MgMnSi in P4/nmm, -1.2% uniaxial strain along [001] by HSE -> total magnetic moment per atom 1.1 μ_B/atom
rhombohedral Nb6Fe7 in No. 166, at 2 GPa by GGA-PBEsol -> total magnetic moment per atom 0.5 μ_B/atom